DFT results

r2SCAN gives an O atom (bonded to 1 In, 1 Ga and 1 Zn; 3.16 Å from the defect) at interstitial H (charge +1; as a hydroxyl; nearest metals Ga at 2.4 Å, Ga at 2.7 Å, Zn at 2.7 Å, Ga at 2.8 Å and Ga at 3.2 Å) in InGaZnO4 in the amorphous state (remark: such values missed their lab check; a learned potential made the glass; includes a lasting rearrangement of the glass) a ¹⁷O quadrupolar coupling constant C_Q of 5.22 MHz and a quadrupolar asymmetry parameter η_Q of 0.67.